First-principles data

| compound | system | functional | remark | result |
|---|---|---|---|---|
| amorphous Al2O3 film surface with an areal OH density of 7.2/nm² | reaction C4H10O3P* + H2O → BuPO3H2 + OH* at a full inhibitor layer of butylphosphonic acid (bound by BuPO3H2 + OH* → PC4H10O3* + H2O; 5.4 per nm²), A = 1.11 nm², P = 10 Pa | transition-state theory on HSE06-D3(BJ)//r²SCAN+rVV10 | r2SCAN+rVV10 missed its lab check on layers' densities and losses; an upper limit; one patch of a glass that a learned potential made; other bonds change too; the loss may only thin the layer; the reference surface relaxed to a lower form; the slab has a lower form | log10 of net reaction events per site per second at 150 °C, disregarding competing reactions -9.9; log10 of net reaction events per site per second at 250 °C, disregarding competing reactions -7.0; log10 of net reaction events per site per second at 350 °C, disregarding competing reactions -5.8; log10 of net reaction events per site per second at 450 °C, disregarding competing reactions -5.0 |
| bare (110) face of molybdenum | reaction [C2H5S]* + Mo(CO)6 → [C2H5S]Mo(CO)5* + CO at a full inhibitor layer of ethanethiol (bound by EtSH → C2H5S* + ½ H2; 5.9 per nm²), less one molecule per cell,, A = 1.54 nm², P = 10 Pa | transition-state theory on optB88-vdW//r²SCAN+rVV10 | not checked against measurements; from a constrained structure, not a true saddle; the separated products may be too high; with estimated vibrations | log10 of net reaction events per site per second at 150 °C, disregarding competing reactions -12.7; log10 of net reaction events per site per second at 250 °C, disregarding competing reactions -11.0; log10 of net reaction events per site per second at 350 °C, disregarding competing reactions -9.8 |
| bare Cu(111) | reaction Mn(iPr-amd)2 → Mn(iPr-amd)* + iPr-amd* (Mn(iPr-amd)2 = bis(N,N'-diisopropylacetamidinato)manganese), 1.48 nm² cell, gas at 10 Pa | transition-state theory on optB88-vdW//r²SCAN+rVV10 | r2SCAN+rVV10 missed its lab check on sticking probabilities; crowded by its periodic images; from a constrained structure, not a true saddle; the adsorbed molecule has a nearly broken bond; the product can fall back, so it assumes a further step that takes 1 s; with estimated vibrations | log10 of net reaction events per site per second at 150 °C, disregarding competing reactions 3.0; log10 of net reaction events per site per second at 250 °C, disregarding competing reactions 2.8; log10 of net reaction events per site per second at 350 °C, disregarding competing reactions 1.4; log10 of net reaction events per site per second at 450 °C, disregarding competing reactions -1.0 |
| amorphous HfO2 film surface with an areal OH density of 6.7/nm² | reaction [C4H9S]* + ZrCp(NMe2)3 → NMe2* + [C4H9S]Zr(C5H5)(NMe2)2 (ZrCp(NMe2)3 = (cyclopentadienyl)tris(dimethylamido)zirconium) at a full inhibitor layer of butanethiol (bound by BuSH + OH* → C4H9S* + H2O; 3.3 per nm²), less one molecule per cell,, A = 1.19 nm², P = 10 Pa | transition-state theory on r²SCAN+rVV10 | not checked against measurements; in the adsorbed product the ligand only bridges to the surface; no saddle was found; one patch of a glass that a learned potential made; the products lie above the transition state; with estimated vibrations | log10 of net reaction events per site per second at 150 °C, disregarding competing reactions -10.7; log10 of net reaction events per site per second at 250 °C, disregarding competing reactions -8.1; log10 of net reaction events per site per second at 350 °C, disregarding competing reactions -6.3 |